half-Heusler MgNaP | LDA (VWN) | calculated band gap Eg: 1.45 eV